Computed values

barium metasilicate (BaSiO$_{3}$) (R-3m, no. 166) by PBEsol+D3 (remark: doubtful: it includes the strain energy of another functional's geometry) => formation energy -3.13 eV per atom [measured: BaSiO3 (P212121): formation enthalpy -1623.6 kJ/mol (298 K)]